Calculated properties

HSE06 run on HfSiO4 (space group I41/amd), La on Hf's site next to P on Si's site, charge +1, spin 1/2, about C2v symmetry, nucleus: Hf with 8 O at 2.08 to 2.34 Å, 2.15 Å from the atom with the most spin, mean of 2 alike (remark: the isotropic part lacks core polarization) finished: principal ¹⁷⁷Hf hyperfine value (smallest in size) = -9.76 MHz, principal ¹⁷⁷Hf hyperfine value (middle in size) = -17.0 MHz, principal ¹⁷⁷Hf hyperfine value (largest in size) = -18.7 MHz
HSE06 run on o-HfO₂ (space group Pca2₁, #29), La-vacancy pair (La(Hf)–V(O)), charge 0, spin 1/2, on the O site with 3 Hf at a mean 2.10 Å, about C1 symmetry, nucleus: Hf with 6 O at 2.03 to 2.21 Å, 3.57 Å from the atom with the most spin (remark: hardly checked against measurements for such a metal; the electron may be partly the host's own; the orbital term is left out, and may be large; the isotropic part lacks core polarization) finished: principal ¹⁷⁷Hf hyperfine value (smallest in size) = 61.1 MHz, principal ¹⁷⁷Hf hyperfine value (middle in size) = 63.8 MHz, principal ¹⁷⁷Hf hyperfine value (largest in size) = 91.1 MHz
HSE06 run on ordered Hf₀.₅Zr₀.₅O₂ (space group Pc, #7), C-vacancy pair (C(O)–V(O)), polar orthorhombic phase, Hf and Zr in alternate (001) planes, charge -1, spin 1/2, on the O site with 1 Hf and 2 Zr at a mean 2.11 Å and the O site with 2 Hf and 2 Zr at a mean 2.19 Å, about C1 symmetry, nucleus: Hf with 6 O at 2.09 to 2.29 Å and 1 C at 2.15 Å, 6.35 Å from the atom with the most spin (remark: this charge is never the stable one; the isotropic part lacks core polarization) finished: principal ¹⁷⁷Hf hyperfine value (smallest in size) = 38.7 MHz, principal ¹⁷⁷Hf hyperfine value (middle in size) = 39.8 MHz, principal ¹⁷⁷Hf hyperfine value (largest in size) = 43.6 MHz
HSE06 run on wurtzite AlN, Hf-Y pair (Hf(Al)–Y(Al)), charge 0, spin 1/2, about C1 symmetry, nucleus: Hf with 4 N at 2.02 to 2.10 Å, part of the defect and with the most spin (remark: hardly checked against measurements for such a metal; the orbital term is left out, and may be large; the isotropic part lacks core polarization) finished: principal ¹⁷⁷Hf hyperfine value (smallest in size) = 76.8 MHz, principal ¹⁷⁷Hf hyperfine value (middle in size) = 83.6 MHz, principal ¹⁷⁷Hf hyperfine value (largest in size) = 156 MHz